Calculated properties

Task: estimate the r2SCAN+rVV10 result for a free-standing (011) slab of monoclinic (P21/c) ZrO2 with 12 cation layers (bare) (remark: not checked against measurements; the k-mesh can miss a band edge).
Answer: depth of the bulk conduction band minimum below the mean vacuum level of the two faces 2.13 eV

Task: estimate the one-shot HSE06 on r2SCAN+rVV10 orbitals and geometries result for a free-standing (111) film of 5 cation layers cut from monoclinic (P21/c) HfO2 (with 1 × (O added as a peroxide) on each face per 49 Å² cell) (remark: not checked against measurements; the k-mesh can miss a band edge).
Answer: depth of the bulk conduction band minimum below the mean vacuum level of the two faces 2.57 eV

Task: estimate the one-shot HSE06 on r2SCAN+rVV10 orbitals and geometries result for a free-standing (001) slab of antipolar orthorhombic (Pbca) Hf0.5Zr0.5O2 with 6 cation layers (indexed on a 10.0 × 5.2 × 5.1 Å cell, Hf and Zr in alternate planes, with 5 H2O taken up on each face per 53 Å² cell) (remark: not checked against measurements; some molecules are loosely bound and turn easily; sensitive to the arrangement of H; the k-mesh can miss a band edge).
Answer: depth of the bulk conduction band minimum below the mean vacuum level of the two faces 1.53 eV